Calculated properties

ωB97M-V//ωB97X-D3(BJ) gives gaseous Pd(OH)(dmap) (name: (1-dimethylamino-2-propoxo)(hydroxo)palladium) a relative electronic energy of the triplet (singlet = 0) of 0.50 eV.